NaCuZrS3 (Cmcm), Ni on Zr's site, in the growth that favours it most by r2SCAN with HSE06 band edges => formation energy with Fermi level at valence band top (charge +2) 2.32 eV, formation energy with Fermi level at valence band top (charge +1) 1.88 eV, formation energy with Fermi level at valence band top (charge 0) 1.60 eV, formation energy with Fermi level at valence band top (charge -1) 1.88 eV, formation energy with Fermi level at valence band top (charge -2) 2.42 eV, formation energy with Fermi level at valence band top (charge -3) 4.21 eV
KCa$_{4}$(BO$_{3}$)$_{3}$ (Ama2, no. 40), O self-interstitial (O$_\text{i}$), in the growth that favours it most by r2SCAN with HSE06 band edges (remark: further charges may be stable) => formation energy with Fermi level at valence band top (charge 0) 2.33 eV, formation energy with Fermi level at valence band top (charge -1) 4.79 eV, formation energy with Fermi level at valence band top (charge -2) 7.16 eV
CuAlGeS4 (I-4), Ga on Ge's site, in the growth that favours it most by r2SCAN with HSE06 band edges (remark: further charges may be stable) => formation energy with Fermi level at valence band top (charge 0) 0.87 eV, formation energy with Fermi level at valence band top (charge -1) 1.53 eV
Ag$_{3}$AuSe$_{2}$ (I4$_{1}$32, no. 214), Ag vacancy (V$_\text{Ag}$), in the growth that favours it most by r2SCAN with HSE06 band edges => formation energy with Fermi level at valence band top (charge 0) 0.60 eV, formation energy with Fermi level at valence band top (charge -1) 0.64 eV